r2SCAN+rVV10 predicts that an Al atom (bonded to 3 Cl, and to 2 Mo of the surface) of intact adsorbed AlCl3 on bare (110)-oriented molybdenum surface (coverage 0.89 per nm²) (remark: at best metastable, as a reacted form is lower) has a shortest Al–Cl bond of 2.11 angstrom, a largest bond length d(Al–Cl) of 2.41 angstrom, a smallest r(Al–Mo) to a substrate atom of 2.60 angstrom, a distance from Al to the farthest surface Mo atom bonded to it of 2.98 angstrom and a vertical position with respect to the top non-H surface atom prior to adsorption of 2.4 angstrom.
r2SCAN+rVV10 predicts that an Al atom (bonded to 4 Cl) of intact adsorbed Al2Cl6 on α-cristobalite SiO2(101) surface with 4.9 single silanol groups per nm² (coverage 0.61 per nm²) (remark: partly dissociated, with a bond stretched by over 18%; at best metastable, as a reacted form is lower) has a shortest Al–Cl bond of 2.09 angstrom, a largest bond length d(Al–Cl) of 2.31 angstrom and a vertical position with respect to the top non-H surface atom prior to adsorption of 2.5 angstrom.